Simulation summary

Crystal; Case; Functional; Remark; O K-edge onset energy (σ = 0.25 Mb) [eV]; Normalized first moment of the O K-edge XAS spectrum over 528–548 eV [eV]; Energy of the 1st of 3 peaks in the oxygen K-edge X-ray absorption spectrum [eV]; O K-edge photoabsorption peak location (no. 2 of 3) [eV]; O K-edge photoabsorption peak location (no. 3 of 3) [eV]
amorphous In-Ga oxide (In:Ga = 3:1); O atom (neighbours Ga at 1.78 Å (which has 4 O), In at 2.06 Å (6 O), In at 2.08 Å (5 O)), defect-free, quenched sample 4, 1 eV broadening, energy scale calibrated to ZnO's measured peak; r2SCAN with a full core hole; "such values missed their lab check; a learned potential made the glass"; 532.18; 538.87; 533.9; 539.9; 544.0